compound & space group & functional & result \\
\hline
CoLiNaO3 & C2/c, #15 & r²SCAN+U & electron mass (at 14° from [101]) 1.4 m_e; electron mass (at 13° from [10−1]) 2.9 m_e; electron mass (along b) 14 m_e \\
C10H8Cl2O4 & P-1, #2 & r²SCAN+rVV10 & electron mass (at 13° from [110]) 4.5 m_e; electron mass (at 9° from [1−10]) 32 m_e \\
RbGdTeS & R3m & r²SCAN+rVV10 & electron mass (in the ab plane) 0.67 m_e; electron mass (along c) 0.83 m_e \\
SrYCuSe2S & Cmcm & r2SCAN meta-GGA & electron mass (along a) 0.36 m_e; electron mass (along b) 0.72 m_e; electron mass (along c) 0.93 m_e \\
CaGeBr4 & C2/m, #12 & r²SCAN+rVV10 & electron mass (along b) 0.26 m_e; electron mass (at 4° from [10−1]) 0.81 m_e; electron mass (at 23° from the normal to the ab plane) 1.9 m_e \\
CoCaN3 & C2/m, #12 & r2SCAN meta-GGA & electron mass (at 5° from a) 4.2 m_e; electron mass (along b) 12 m_e; electron mass (at 5° from the normal to the ab plane) 34 m_e \\
LiCsCl2 & P4/nmm, #129 & r²SCAN+rVV10 & electron mass (in the ab plane) 0.42 m_e; electron mass (along c) 0.48 m_e \\
Ga2CaI6 & R3, #146 & r²SCAN+rVV10 & electron mass (in the ab plane) 0.78 m_e \\
C10H20CuN2O6 & P21/c & r²SCAN+rVV10 & electron mass (along b) 16 m_e \\
Fr2RbZrOF5 & I4mm & r2SCAN meta-GGA & electron mass (in the ab plane) 0.46 m_e; electron mass (along c) 0.39 m_e \\
PuInCl5 & C2/c, #15 & r²SCAN+rVV10 & electron mass (along b) 7.1 m_e; electron mass (at 11° from c) 12 m_e \\
NbClF8 & Pcca, #54 & r²SCAN+rVV10 & electron mass (along a) 4.3 m_e; electron mass (along c) 7.5 m_e; electron mass (along b) 26 m_e \\
C22H30NiS4 & P-1 & r²SCAN+rVV10 & electron mass (along b) 2.1 m_e; electron mass (at 22° from a) 33 m_e \\
ZrH2Te & R3m, #160 & r2SCAN meta-GGA & electron mass (in the ab plane) 0.34 m_e; electron mass (along c) 0.39 m_e \\
C18H16MnN5O4 & P-1, #2 & r²SCAN+rVV10 & electron mass (at 3° from b) 10 m_e \\
C14H13NO6 & P-1 & r²SCAN+rVV10 & electron mass (at 7° from b) 30 m_e; electron mass (at 7° from the normal to the ab plane) 33 m_e \\
GePS & Pnna, #52 & r²SCAN+rVV10 & electron mass (along b) 0.69 m_e; electron mass (along c) 0.76 m_e; electron mass (along a) 2.3 m_e \\
HgAg2IBr3 & Cm, #8 & r²SCAN+rVV10 & electron mass (at 16° from [10−1]) 0.23 m_e; electron mass (at 24° from [101]) 0.36 m_e; electron mass (along b) 0.42 m_e \\
C15H17N5S2 & P-1, #2 & r²SCAN+rVV10 & electron mass (along b) 3.5 m_e \\
RuCaF6 & R-3, #148 & r2SCAN meta-GGA & electron mass (in the ab plane) 22 m_e; electron mass (along c) 13 m_e \\
BiCa2F & P21/c, #14 & r²SCAN+rVV10 & electron mass (along b) 0.33 m_e; electron mass (along c) 0.36 m_e; electron mass (normal to the bc plane) 4.3 m_e \\
SrSiAs2 & I-42d & r²SCAN+rVV10 & electron mass (in the ab plane) 0.41 m_e; electron mass (along c) 0.51 m_e \\
MgBi2Se4 & R-3m, #166 & r²SCAN+rVV10 & electron mass (in the ab plane) 0.15 m_e; electron mass (along c) 0.90 m_e \\
AgCoPO4 & P-1 & r²SCAN+U & electron mass (at 15° from b) 0.46 m_e; electron mass (at 21° from the normal to the ab plane) 0.62 m_e; electron mass (at 20° from a) 0.64 m_e \\
PdCdK2O4 & P2/m, #10 & r2SCAN meta-GGA & electron mass (along b) 2.3 m_e; electron mass (at 5° from [101]) 2.7 m_e; electron mass (along [10−1]) 33 m_e \\
Bi4Ba6O & P4/mnc, #128 & r²SCAN+rVV10 & electron mass (in the ab plane) 0.61 m_e; electron mass (along c) 0.47 m_e \\
C8H22MnSi2 & P-1, #2 & r²SCAN+rVV10 & electron mass (along a) 1.8 m_e \\
ZrSr7Si6O21 & R-3, #148 & r2SCAN meta-GGA & electron mass (in the ab plane) 0.52 m_e; electron mass (along c) 0.55 m_e \\
EuLiAs2O7 & P1, #1 & r2SCAN meta-GGA & electron mass (at 9° from [101]) 9.1 m_e; electron mass (at 12° from the normal to the ac plane) 13 m_e; electron mass (at 8° from [10−1]) 30 m_e \\
Cs3InV2Cl9 & C2/m & r²SCAN+U+rVV10 & electron mass (at 18° from [101]) 11 m_e \\
Sr4SbAsBr2 & P2/m, #10 & r²SCAN+rVV10 & electron mass (along b) 0.34 m_e; electron mass (at 3° from [101]) 0.43 m_e; electron mass (along [10−1]) 0.57 m_e \\
C28H18N4O4S4 & P-1, #2 & r²SCAN+rVV10 & electron mass (at 6° from a) 1.6 m_e; electron mass (at 12° from c) 4.5 m_e; electron mass (at 11° from the normal to the ac plane) 7.5 m_e \\